Calculated properties

Compound  Space group  Method  Theoretical Eg^dir [eV]
rhombohedral CdHg2ZnTe4  R3m  GW (G0W0@r2SCAN)  0.686